First-principles data

## Al1 Mn1 Nb1 Ru1 [F-43m]
r2SCAN meta-GGA results
3p orbital population per Al atom (occupied states): 2.4
occupied Al 3p band center relative to the Fermi level: -3.43 eV

## La2Ag3In4Al [P-4m2]
r2SCAN meta-GGA results
5s orbital population per In atom (occupied states): 1.2
occupied In 5s band center relative to the Fermi level: -5.81 eV
5p orbital population per In atom (occupied states): 2.3
occupied In 5p band center relative to the Fermi level: -2.46 eV
3p orbital population per Al atom (occupied states): 2.2
occupied Al 3p band center relative to the Fermi level: -3.09 eV

## Ir2 Rh1 Zr4 [R-3m]
r2SCAN meta-GGA results
4d orbital population per Zr atom (occupied states): 2.9
occupied Zr 4d band center relative to the Fermi level: -2.90 eV
4d orbital population per Rh atom (occupied states): 8.3
occupied Rh 4d band center relative to the Fermi level: -3.30 eV
5d orbital population per Ir atom (occupied states): 7.9
occupied Ir 5d band center relative to the Fermi level: -3.78 eV

## Cd1 Cs4 F6 [R-3c]
r2SCAN meta-GGA results
5p orbital population per Cs atom (occupied states): 5.9
normalized first moment of the occupied Cs 5p projected density of states about the VBM: -5.34 eV
4d orbital population per Cd atom (occupied states): 10
normalized first moment of the occupied Cd 4d projected density of states about the VBM: -4.75 eV
2p orbital population per F atom (occupied states): 5.8
normalized first moment of the occupied F 2p projected density of states about the VBM: -0.91 eV

## In1 Sn4 Sr1 [F-43m]
r2SCAN meta-GGA results
5p orbital population per Sn atom (occupied states): 2.6
occupied Sn 5p band center relative to the Fermi level: -3.11 eV

## In11 La5 Pt6 [Cmmm]
r2SCAN meta-GGA results
5d orbital population per La atom (occupied states): 2.1
occupied La 5d band center relative to the Fermi level: -2.77 eV
4f orbital population per La atom (occupied states): 0.2
occupied La 4f band center relative to the Fermi level: -1.97 eV
5d orbital population per Pt atom (occupied states): 9.0
occupied Pt 5d band center relative to the Fermi level: -3.56 eV

## Cu1 La2 Ru1 [P2₁/m]
r2SCAN meta-GGA results
3d orbital population per Cu atom (occupied states): 9.7
occupied Cu 3d band center relative to the Fermi level: -3.29 eV

## Cu2 P3 Sc2 [C2/m]
r2SCAN meta-GGA results
3d orbital population per Sc atom (occupied states): 1.9
occupied Sc 3d band center relative to the Fermi level: -3.16 eV
3d orbital population per Cu atom (occupied states): 9.7
occupied Cu 3d band center relative to the Fermi level: -3.83 eV
3p orbital population per P atom (occupied states): 4.1
occupied P 3p band center relative to the Fermi level: -4.11 eV

## Al1 Au6 Ge2 [C2/m]
r2SCAN meta-GGA results
5d orbital population per Au atom (occupied states): 9.7
occupied Au 5d band center relative to the Fermi level: -4.81 eV
3p orbital population per Al atom (occupied states): 2.3
occupied Al 3p band center relative to the Fermi level: -4.67 eV
4s orbital population per Ge atom (occupied states): 1.7
occupied Ge 4s band center relative to the Fermi level: -8.31 eV

## Sc2Ti4Sn3N3 [C2/c]
r2SCAN meta-GGA results
5p orbital population per Sn atom (occupied states): 2.9
occupied Sn 5p band center relative to the Fermi level: -3.61 eV
2p orbital population per N atom (occupied states): 4.2
occupied N 2p band center relative to the Fermi level: -5.29 eV

## Ga1 O4 Ta1 [Pbcn]
r2SCAN meta-GGA results
2p orbital population per O atom (occupied states): 4.9
normalized first moment of the occupied O 2p projected density of states about the VBM: -2.46 eV

## Bi1 Sb1 [P2/m]
r2SCAN+rVV10 results
5p orbital population per Sb atom (occupied states): 3.2
occupied Sb 5p band center relative to the Fermi level: -2.86 eV

## Au1 Bi4 Ni1 [C2/c]
r2SCAN+rVV10 results
6p orbital population per Bi atom (occupied states): 3.1
occupied Bi 6p band center relative to the Fermi level: -3.36 eV

## Cs2Ga2Sb2O7 [P-3m1]
r2SCAN meta-GGA results
5p orbital population per Cs atom (occupied states): 5.9
normalized first moment of the occupied Cs 5p projected density of states about the VBM: -6.54 eV
4s orbital population per Ga atom (occupied states): 0.5
normalized first moment of the occupied Ga 4s projected density of states about the VBM: -5.44 eV
4p orbital population per Ga atom (occupied states): 0.8
normalized first moment of the occupied Ga 4p projected density of states about the VBM: -3.07 eV

## La2Cu3Ga5 [P-4m2]
r2SCAN meta-GGA results
5d orbital population per La atom (occupied states): 2.2
occupied La 5d band center relative to the Fermi level: -2.50 eV
4f orbital population per La atom (occupied states): 0.2
occupied La 4f band center relative to the Fermi level: -1.75 eV
3d orbital population per Cu atom (occupied states): 9.7
occupied Cu 3d band center relative to the Fermi level: -3.22 eV

## I8 Li1 V3 [R-3m]
r2SCAN+U+rVV10 results
3d orbital population per V atom (occupied states): 3.7
occupied V 3d band center relative to the Fermi level: -1.24 eV
5p orbital population per I atom (occupied states): 5.4
occupied I 5p band center relative to the Fermi level: -2.43 eV

## Bi1 K3 O3 [I-43m]
r2SCAN meta-GGA results
2p orbital population per O atom (occupied states): 5.1
normalized first moment of the occupied O 2p projected density of states about the VBM: -1.13 eV

## F4 Pb1 Rb1 Tl1 [I4mm]
r2SCAN meta-GGA results
6s orbital population per Pb atom (occupied states): 1.8
normalized first moment of the occupied Pb 6s projected density of states about the VBM: -5.12 eV
6p orbital population per Pb atom (occupied states): 0.8
normalized first moment of the occupied Pb 6p projected density of states about the VBM: -3.52 eV
2p orbital population per F atom (occupied states): 5.7
normalized first moment of the occupied F 2p projected density of states about the VBM: -2.48 eV

## As2 Rb8 Te1 [Immm]
r2SCAN+rVV10 results
4p orbital population per Rb atom (occupied states): 6.0
normalized first moment of the occupied Rb 4p projected density of states about the VBM: -12.49 eV
4s orbital population per As atom (occupied states): 1.8
normalized first moment of the occupied As 4s projected density of states about the VBM: -8.40 eV
4p orbital population per As atom (occupied states): 4.8
normalized first moment of the occupied As 4p projected density of states about the VBM: -0.34 eV

## Bi4 Mg1 O28 P8 [P1]
r2SCAN meta-GGA results
6s orbital population per Bi atom (occupied states): 1.7
normalized first moment of the occupied Bi 6s projected density of states about the VBM: -8.15 eV
6p orbital population per Bi atom (occupied states): 1.2
normalized first moment of the occupied Bi 6p projected density of states about the VBM: -5.19 eV
3p orbital population per P atom (occupied states): 1.1
normalized first moment of the occupied P 3p projected density of states about the VBM: -5.75 eV

## PrCrTeO6 [P-31c]
r2SCAN+U results
5d orbital population per Pr atom (occupied states): 1.0
normalized first moment of the occupied Pr 5d projected density of states about the VBM: -3.70 eV
3d orbital population per Cr atom (occupied states): 4.1
normalized first moment of the occupied Cr 3d projected density of states about the VBM: -1.89 eV
5s orbital population per Te atom (occupied states): 0.7
normalized first moment of the occupied Te 5s projected density of states about the VBM: -9.83 eV

## Ca1 In2 Sb2 [P6₃/mmc]
r2SCAN+rVV10 results
5s orbital population per In atom (occupied states): 1.1
occupied In 5s band center relative to the Fermi level: -6.35 eV
5p orbital population per In atom (occupied states): 1.9
5s orbital population per Sb atom (occupied states): 1.6
occupied Sb 5s band center relative to the Fermi level: -9.86 eV
5p orbital population per Sb atom (occupied states): 4.0

## C8H6Br4 [P-1]
r2SCAN+rVV10 results
2p orbital population per C atom (occupied states): 3.1
1s orbital population per H atom (occupied states): 0.7
normalized first moment of the occupied H 1s projected density of states about the VBM: -5.60 eV
4p orbital population per Br atom (occupied states): 5.1
normalized first moment of the occupied Br 4p projected density of states about the VBM: -1.79 eV

## LaCeNiSe4 [P21/m]
r2SCAN meta-GGA results
5d orbital population per La atom (occupied states): 1.8
4f orbital population per La atom (occupied states): 0.2
occupied La 4f band center relative to the Fermi level: -2.02 eV
5d orbital population per Ce atom (occupied states): 1.9
4f orbital population per Ce atom (occupied states): 1.2
occupied Ce 4f band center relative to the Fermi level: -0.46 eV

## Hf3 Si1 [Pm-3n]
r2SCAN meta-GGA results
5d orbital population per Hf atom (occupied states): 3.1
occupied Hf 5d band center relative to the Fermi level: -1.85 eV
3p orbital population per Si atom (occupied states): 3.0
occupied Si 3p band center relative to the Fermi level: -3.29 eV

## Pd8 Sn2 Te1 [I4/mmm]
r2SCAN meta-GGA results
4d orbital population per Pd atom (occupied states): 9.4
occupied Pd 4d band center relative to the Fermi level: -3.03 eV
5s orbital population per Sn atom (occupied states): 1.4
occupied Sn 5s band center relative to the Fermi level: -8.11 eV
5p orbital population per Sn atom (occupied states): 2.5
occupied Sn 5p band center relative to the Fermi level: -4.13 eV

## Al3 La2 Pd4 Zn1 [P-4m2]
r2SCAN meta-GGA results
3d orbital population per Zn atom (occupied states): 10
occupied Zn 3d band center relative to the Fermi level: -7.38 eV
3p orbital population per Al atom (occupied states): 2.1
occupied Al 3p band center relative to the Fermi level: -2.57 eV

## Al1 Ni4 Sc1 [F-43m]
r2SCAN meta-GGA results
3d orbital population per Sc atom (occupied states): 2.0
occupied Sc 3d band center relative to the Fermi level: -2.64 eV
3d orbital population per Ni atom (occupied states): 8.9
occupied Ni 3d band center relative to the Fermi level: -2.13 eV
3p orbital population per Al atom (occupied states): 2.5
occupied Al 3p band center relative to the Fermi level: -3.87 eV

## Ge1 Ir2 La1 Sn1 [P4/nmm]
r2SCAN meta-GGA results
5d orbital population per La atom (occupied states): 2.1
occupied La 5d band center relative to the Fermi level: -2.62 eV
4f orbital population per La atom (occupied states): 0.2
occupied La 4f band center relative to the Fermi level: -1.74 eV
5d orbital population per Ir atom (occupied states): 8.1
occupied Ir 5d band center relative to the Fermi level: -2.64 eV

## SrTiGe2O7 [C2]
r2SCAN meta-GGA results
2p orbital population per O atom (occupied states): 5.0
normalized first moment of the occupied O 2p projected density of states about the VBM: -2.19 eV

## Ag3 Au2 Pd4 [C2/m]
r2SCAN meta-GGA results
4d orbital population per Pd atom (occupied states): 9.5
occupied Pd 4d band center relative to the Fermi level: -2.00 eV
4d orbital population per Ag atom (occupied states): 9.8
occupied Ag 4d band center relative to the Fermi level: -4.28 eV
5d orbital population per Au atom (occupied states): 9.8
occupied Au 5d band center relative to the Fermi level: -4.05 eV

## Cl4 F2 Rb2 Th1 [C2/m]
r2SCAN+rVV10 results
4p orbital population per Rb atom (occupied states): 6.0
normalized first moment of the occupied Rb 4p projected density of states about the VBM: -8.24 eV
6d orbital population per Th atom (occupied states): 1.4
normalized first moment of the occupied Th 6d projected density of states about the VBM: -2.27 eV
5f orbital population per Th atom (occupied states): 0.6
normalized first moment of the occupied Th 5f projected density of states about the VBM: -1.61 eV